Q: What does r²SCAN give for the B_{C} defect in Ti2W4CN5 [P3m1] (1 out of 4)?
A: The substitutional energy is 1.21 eV.

Q: What does N12 give for O substituting for C (next to 1 Hf and 5 Ti) in Hf2Ti3C4 [C2/m] (1 in 12) (remark: doubtful: it includes the strain energy of another functional's geometry)?
A: The substitutional energy is -4.04 eV.

Q: What does HSE06 give for Sr2CoCuP2 [P-6m2] (remark: doubtful: the run may have ended in a false, metastable or unconverged electronic or spin state)?
A: The N(E) within ~0.2 eV of EF is 0.209 states/eV per atom, the electron spin polarization in an energy window around EF is -72.78 % and the maximum local spin moment is 1.942 μB.

Q: What does HSE06 give for the neutral Cu_{Rh} defect (11-fold site) in CuRh2Sn2 [Pmma] (30-site supercell)?
A: The N(E) within ~0.4 eV of EF is 0.322 states/eV per atom.

Q: What does r²SCAN give for the (110) surface plane of Hf8Sn [I4/mmm] (13.4 Å thick)?
A: The ⟨dNN⟩ is 3.042 angstrom, the distance between the top and bottom atomic planes of the slab is 11.04 angstrom and the separation of the closest pair of atoms is 3.005 angstrom.

Q: What does HSE06 give for the (010) surface plane of Sr2GeNAs [P21/m] (7.9 Å thick)?
A: The calculated VBM–CBM gap is 0.71 eV.

Q: What does r²SCAN give for the Pt_{Rh} defect (11-fold site) in SrRh6Sb3As [P-6m2] (1 out of 18)?
A: The substitutional energy is 0.38 eV.

Q: What does r²SCAN give for rock-salt TmAs [Fm-3m]?
A: The N(E) within ~0.2 eV of EF is 3.276 states/eV per atom, the ⟨vF⟩ is 0.943 10⁵ m/s, the electron spin polarization in an energy window around EF is -90.43 % and the maximum local spin moment is 1.631 μB.

Q: What does r²SCAN give for the Ga_{Ge} defect in K2CdGeO4 [I-4] (1 out of 4)?
A: The a-axis length is 5.958 angstrom, the lattice constant c is 7.448 angstrom, the mean dopant-site bond length (CN = 4) is 1.842 angstrom and the atomic volume change ΔΩ/Ω0 is -0.294 %.

Task: estimate the HSE06 result for the (010) surface plane of Pd5Sn [Cmmm] (11.4 Å thick) (remark: doubtful: it includes the strain energy of another functional's geometry).
Answer: surface energy σ 1.46 J/m^2

Q: What does r²SCAN give for As substituting for P in Sc8P3S4O [R-3m] (1 in 6)?
A: The substitutional energy is 0.53 eV.

Q: What does PBEsol give for Pd2AuTe6 [P-31m]?
A: The N(E) within ~0.2 eV of EF is 0.522 states/eV per atom.

Q: What does PBEsol give for Mn2CoAl2B2 [Cmmm]?
A: The calculated VBM–CBM gap is 0.00 eV.

Q: What does SevenNet-0 (machine-learned potential) give for the Cl_{Se} defect (next to 3 Ba and 3 La) in BaLa2Se3 [P-3m1] (1 out of 12)?
A: The substitutional energy is 0.42 eV.

Q: What does PBEsol give for the (001) surface plane of CaAuAl2 [Cmcm] (3.5 Å thick)?
A: The E_vac − EF is 3.89 eV.

Q: What does HSE06 give for ordered Au2MgSi0.5Ge0.5S3Se [Cm]?
A: The mixing energy relative to Au2MgSiS3Se and Au2MgGeS3Se in the Cm structure is 0.664 meV per atom.

Q: What does r²SCAN give for the (11-20) surface plane of Ga4BAs4Sb [R3m] (7.9 Å thick)?
A: The surface energy σ is 0.46 J/m^2.

Task: estimate the r²SCAN result for Y2FeC2 [C2/m] (remark: doubtful; without LO-TO splitting).
Answer: highest-frequency Γ mode without LO–TO splitting 627 1/cm

Q: What does r²SCAN give for a vanadium-for-copper substitution in rhombohedral β-CuCNS (dopant: V, 6.25%)?
A: The a-axis length is 3.790 angstrom, the lattice constant c is 16.46 angstrom, the mean distance between the dopant and the closest atom is 1.973 angstrom and the atomic volume change ΔΩ/Ω0 is 0.615 %.

Q: What does r²SCAN give for the neutral Al_{Ag} defect (14-fold site) in Ag3Zn3Al2 [C2/m] (32-site supercell)?
A: The average outward movement of the atoms coordinating the defect site is -0.017 angstrom and the largest displacement magnitude among host-lattice atoms is 0.102 angstrom.

Task: estimate the r²SCAN result for the (001) surface plane of ScPdIn2 [Cmcm] (7.3 Å thick).
Answer: surface energy σ 1.33 J/m^2

Q: What does SevenNet-l3i5 (machine-learned potential) give for the (100) surface plane of PbTi2O5 [Pmmn] (9.3 Å thick)?
A: The surface energy σ is 0.67 J/m^2.

Q: What does r²SCAN give for the (100) surface plane of NaSr3Sb2H [Immm] (9.4 Å thick)?
A: The ionization energy is 2.50 eV.

Task: estimate the SevenNet-0 (machine-learned potential) result for Ti4GaC2As [P-6m2].
Answer: c44 75.21 GPa, Poisson's ratio νH in the Hill approximation 0.302, vL (polycrystal) 6.445 km s⁻¹, transverse elastic wave velocity in the polycrystal 3.432 km s⁻¹ and ΘD (elastic) 477.3 K

Task: estimate the AM05 result for Hg substituting for Ga in D03 Fe3Ga [Fm-3m] (12.5% Hg) (remark: doubtful: the average over energy may be far from the value at the Fermi level itself, and can even change the other way).
Answer: N(E) within ~0.4 eV of EF 0.985 states/eV per atom and electron spin polarization in an energy window around EF -32.47 %

Task: estimate the r2SCAN+D3(BJ)-ATM result for the (100) surface plane of Sc5In2Al [I4/mmm] (4.5 Å thick).
Answer: E_vac − EF 3.21 eV

Q: What does HSE12s give for the neutral V_{S} defect in Y6SiTe3S2 [C2/m] (36-site supercell)?
A: The N(E) within ~0.4 eV of EF is 0.361 states/eV per atom.

Task: estimate the PBEsol result for the neutral V_{P} defect (site 2 of 4) in ordered AlP0.5As0.5 [P3m1] (relative to the pure elements, supercell of 64 atoms).
Answer: defect formation enthalpy ΔHf 3.93 eV

Task: estimate the PBEsol result for the neutral V_{O} defect (next to 2 Sn) in Ba4SrSn3O12 [Im-3m] (relative to the pure elements, supercell of 40 atoms).
Answer: defect formation enthalpy ΔHf -0.80 eV

Task: estimate the r²SCAN result for the neutral Ga_{Al} defect (site 1 of 3) in YGaAl6N8 [P-42m] (relative to the pure elements, supercell of 32 atoms).
Answer: defect formation enthalpy ΔHf 1.86 eV

Task: estimate the PBEsol result for Hf2As [P-62m].
Answer: calculated VBM–CBM gap 0.00 eV

Task: estimate the PET-MAD-S 1.6 (machine-learned potential) result for Sn2Pb3Se5S [C2/m] (remark: doubtful: the cell and its end members may not have kept one structure).
Answer: mixing energy relative to Sn5Se5S and Pb5Se5S in the C2/m structure -31.55 meV per atom